DFT results

## unsupported 8-cation-layer (011) slab cleaved from ferroelectric o-ZrO₂ (Pca21), polar axis: c, biaxial strain: +1.5%, adsorbates: none, face labels: by as-cut polarization
r2SCAN on r2SCAN+rVV10 geometries results
remark: not checked against measurements
E_bulk(parent crystal, same strain) − E_bulk(monoclinic P21/c, unstrained): 60.4 meV per cation

## a free-standing (001) film of 6 cation layers cut from tetragonal (P42/nmc) HfO2, indexed on a 3.6 × 3.6 × 5.2 Å cell, at +1.5% biaxial strain, bare
HSE06 on r2SCAN+rVV10 geometries results
remark: not checked against measurements
E_bulk(parent crystal, same strain) − E_bulk(monoclinic P21/c, unstrained): 183.4 meV per cation

## unsupported (101) nanosheet comprising 5 cationic layers of t-Hf₀.₅Zr₀.₅O₂ (P42/nmc), (hkl) in the 3.6 × 3.6 × 5.2 Å cell setting, Hf/Zr ordered in alternate planes, in-plane ε_xx = ε_yy = +1.5%, no adsorbates
LDA on r2SCAN+rVV10 geometries results
remark: not checked against measurements
E_bulk(parent crystal, same strain) − E_bulk(monoclinic P21/c, unstrained): 109.2 meV per cation